First-principles data

1. amorphous HfO2 with 6.7 OH per nm², reaction Mo(C6H6)2 → Mo(C6H6)* + C6H6, 1.19 nm² cell, gas at 10 Pa: transition-state theory on r²SCAN+rVV10 (remark: not checked against measurements; one patch of a glass that a learned potential made) EA (Arrhenius) for volatile product desorption at 250 °C 0.44 eV, log10 of the frequency factor for desorption of the gaseous product in s⁻¹ at 250 °C 15.1, log10 of the desorption rate constant of the gaseous product in s⁻¹ at 250 °C 10.8
2. amorphous Si3N4 with 4.3 NH2 and 4.3 NH per nm², reaction C2F3O2* + H2O → CF3COOH + OH* at a full inhibitor layer of CF3COOH (bound by CF3COOH + NH2* → C2O2F3* + NH3; 3.4 per nm²), 1.16 nm² cell, gas at 10 Pa: transition-state theory on ωB97M-V//r²SCAN+rVV10 (remark: r2SCAN+rVV10 missed its lab check on layers' densities and losses; its edge-sharing tetrahedra may be unusually reactive; one patch of a glass that a learned potential made; the slab has a lower form) EA (Arrhenius) for volatile product desorption at 250 °C 0.70 eV, log10 of the desorption rate constant of the gaseous product in s⁻¹ at 250 °C 10.1
3. amorphous SiO2 surface with an OH density of 4.1 nm⁻², reaction O-H* + Hf(NMe2)4 → O-Hf(NMe2)3* + HNMe2 (Hf(NMe2)4 = tetrakis(dimethylamido)hafnium) at a full inhibitor layer of acetic acid (bound by AcOH + OH* → C2H3O2* + H2O; 3.4 per nm²), less one molecule per cell,, A = 1.45 nm², P = 10 Pa: transition-state theory on optB88-vdW//r²SCAN+rVV10 (remark: not checked against measurements; one patch of a glass that a learned potential made; the slab has a lower form; with estimated vibrations) EA (Arrhenius) for volatile product desorption at 250 °C 0.92 eV, log10 of the desorption rate constant of the gaseous product in s⁻¹ at 250 °C 8.0
4. OH-terminated amorphous Al2O3 (7.2 groups/nm²) with Mo(C6H6)* from Mo(C6H6)2 adsorption (C6H6 given off as the byproduct), reaction Mo(C6H6)* + H2 → Mo(H2)* + C6H6 (with the co-reactant's H-H bond parted), A = 1.11 nm², P = 10 Pa: transition-state theory on optB88-vdW//r²SCAN+rVV10 (remark: not checked against measurements; an upper limit; its electronic state is in doubt; one patch of a glass that a learned potential made; the adsorbed product is no minimum; the precursor's own reaction is doubtful; the slab has a lower form) EA (Arrhenius) for volatile product desorption at 250 °C 0.69 eV, log10 of the desorption rate constant of the gaseous product in s⁻¹ at 250 °C 8.7